compound  space group  system  functional  remark  result
γ-TiAl  P4/mmm  -  BEEF-vdW  -  DOS near E$_{F}$ (about ±0.4 eV) 0.908 states/eV per atom
YPd$_{2}$Si  #194  -  DFT (PBEsol)  -  DOS near E$_{F}$ (about ±0.4 eV) 0.494 states/eV per atom
ordered YNi$_{2}$Ge$_{1.5}$Si$_{0.5}$  #115  neutral Ge-on-Ni antisite defect (Ge$_\text{Ni}$) (site 1 of 3), simulation box of 30 atoms  HSE12s  -  DOS near E$_{F}$ (about ±0.4 eV) 0.317 states/eV per atom
HfZr$_{2}$Pd  #123  Ni substituting for Pd (Ni$_\text{Pd}$), on 1 of 8 sublattice sites  DFT (PBEsol)  -  DOS near E$_{F}$ (about ±0.4 eV) 0.897 states/eV per atom
TiTa2Ge3Si3  C2  -  r2SCAN meta-GGA  -  DOS near E$_{F}$ (about ±0.4 eV) 0.266 states/eV per atom
Hf3TiC2N2  C2/m  neutral C vacancy (next to 6 Hf), 48-atom cell  r2SCAN meta-GGA  -  DOS near E$_{F}$ (about ±0.4 eV) 0.257 states/eV per atom
NiAl$_{7}$  #225  Si substituting for Al (Si$_\text{Al}$) (next to 12 Al), on 1 of 28 sublattice sites  HSE06 hybrid DFT  -  DOS near E$_{F}$ (about ±0.4 eV) 0.344 states/eV per atom
Ru$_{2}$Co$_{3}$Cu$_{5}$  #187  Ag substituting for Cu (Ag$_\text{Cu}$) (site 1 of 3), 20% Ag doping  vdW-DF-cx  -  DOS near E$_{F}$ (about ±0.4 eV) 0.841 states/eV per atom; spin polarization P close to the Fermi level -12.15 %; net spin magnetic moment per cell 3.177 Bohr magnetons; highest spin moment of any atom 1.263 Bohr magnetons
InAl$_{5}$P$_{4}$Sb$_{2}$  #156  neutral Al-on-Sb antisite defect (Al$_\text{Sb}$) (next to 1 Al and 3 In), simulation box of 48 atoms  HISS  -  DOS near E$_{F}$ (about ±0.4 eV) 0.038 states/eV per atom
Ti$_{3}$VPd$_{8}$  #12  -  optPBE-vdW  -  DOS near E$_{F}$ (about ±0.4 eV) 0.743 states/eV per atom; spin polarization P close to the Fermi level 4.88 %; highest spin moment of any atom 1.104 Bohr magnetons
Fe$_{5}$Co$_{6}$Ge  #71  neutral missing Fe atom (V$_\text{Fe}$) (site 1 of 3), simulation box of 24 atoms  DFT (PBEsol)  -  DOS near E$_{F}$ (about ±0.4 eV) 0.676 states/eV per atom; spin polarization P close to the Fermi level -38.51 %; net spin magnetic moment per cell 42.24 Bohr magnetons; highest spin moment of any atom 2.790 Bohr magnetons
CaGe2P2  R-3m  Sn substituting for Ge, 1 in 14  rVV10  -  DOS near E$_{F}$ (about ±0.4 eV) 0.107 states/eV per atom
AuCu$_{5}$Sn$_{5}$Bi  #1  neutral Au self-interstitial (Au$_\text{i}$), simulation box of 24 atoms  HSE06 hybrid DFT  -  DOS near E$_{F}$ (about ±0.4 eV) 0.294 states/eV per atom
Sc$_{3}$SiSe$_{2}$  #15  neutral H interstitial (H$_\text{i}$), simulation box of 36 atoms  HSE06 hybrid DFT  -  DOS near E$_{F}$ (about ±0.4 eV) 0.264 states/eV per atom
ScAl$_{2}$  #194  -  r2SCAN meta-GGA  -  DOS near E$_{F}$ (about ±0.4 eV) 0.545 states/eV per atom
La2Ni3IrSn4  C222  -  BEEF-vdW  -  DOS near E$_{F}$ (about ±0.4 eV) 0.659 states/eV per atom
Ca$_{2}$Pd$_{4}$Ga$_{3}$Sb  #115  -  rev-vdW-DF2  -  DOS near E$_{F}$ (about ±0.4 eV) 0.469 states/eV per atom
Pt13Ag3  Amm2  In substituting for Ag (next to 1 Ag and 11 Pt), 1 in 6  r2SCAN meta-GGA  -  DOS near E$_{F}$ (about ±0.4 eV) 1.084 states/eV per atom
Au$_{2}$Cu$_{8}$Ge  #12  -  r2SCAN meta-GGA  -  DOS near E$_{F}$ (about ±0.4 eV) 0.305 states/eV per atom
SrYPt$_{2}$Ga$_{2}$  #12  neutral missing Pt atom (V$_\text{Pt}$), simulation box of 24 atoms  OFR2  -  DOS near E$_{F}$ (about ±0.4 eV) 0.622 states/eV per atom
VMn$_{2}$Al$_{5}$  #139  neutral H interstitial (H$_\text{i}$), simulation box of 32 atoms  DFT (PBEsol)  -  DOS near E$_{F}$ (about ±0.4 eV) 0.523 states/eV per atom; spin polarization P close to the Fermi level -30.51 %; net spin magnetic moment per cell 15.49 Bohr magnetons; highest spin moment of any atom 2.105 Bohr magnetons
La2Lu2Co2Sn5  Cm  -  DFT-LDA  -  DOS near E$_{F}$ (about ±0.4 eV) 0.708 states/eV per atom
Hf$_{2}$WSi$_{3}$C$_{6}$  #156  -  MS2  -  DOS near E$_{F}$ (about ±0.4 eV) 0.202 states/eV per atom
Mg$_{2}$ZrIr$_{3}$  #65  -  DFT-LDA  -  DOS near E$_{F}$ (about ±0.4 eV) 0.295 states/eV per atom
MnFe$_{6}$Ga  #187  neutral Ga-on-Fe antisite defect (Ga$_\text{Fe}$) (site 2 of 2), simulation box of 24 atoms  DFT (PBEsol)  doubtful  DOS near E$_{F}$ (about ±0.4 eV) 1.014 states/eV per atom; spin polarization P close to the Fermi level -7.19 %; net spin magnetic moment per cell 15.27 Bohr magnetons; highest spin moment of any atom 2.401 Bohr magnetons
Ti$_{4}$ZnN$_{2}$  #63  neutral O interstitial (O$_\text{i}$), simulation box of 42 atoms  HISS  -  DOS near E$_{F}$ (about ±0.4 eV) 0.313 states/eV per atom
La2PdSi3  Fmmm  neutral La vacancy (next to 4 Pd and 8 Si), 24-atom cell  HISS  -  DOS near E$_{F}$ (about ±0.4 eV) 0.276 states/eV per atom
Ti$_{4}$C$_{2}$SbP  #187  Sn substituting for Sb (Sn$_\text{Sb}$), on 1 of 4 sublattice sites  DFT-LDA  -  DOS near E$_{F}$ (about ±0.4 eV) 0.466 states/eV per atom
LaNiCu11  P-1  neutral Ni-on-Cu antisite (next to 12 Cu, 1 La and 1 Ni), 26-atom cell  SG4  -  DOS near E$_{F}$ (about ±0.4 eV) 0.423 states/eV per atom
SrZnInGa$_{2}$  #5  -  r2SCAN meta-GGA  -  DOS near E$_{F}$ (about ±0.4 eV) 0.282 states/eV per atom
SrPtAuIn  R3m  Zn substituting for In, 1 in 8  SOGGA  doubtful: the average over energy may be far from the value at the Fermi level itself, and can even change the other way  DOS near E$_{F}$ (about ±0.4 eV) 0.405 states/eV per atom
Cu$_{3}$FeS$_{4}$  #121  Au substituting for Fe (Au$_\text{Fe}$), on 1 of 4 sublattice sites  r2SCAN meta-GGA  -  DOS near E$_{F}$ (about ±0.4 eV) 0.610 states/eV per atom; spin polarization P close to the Fermi level 22.47 %; net spin magnetic moment per cell 9.902 Bohr magnetons; highest spin moment of any atom 3.409 Bohr magnetons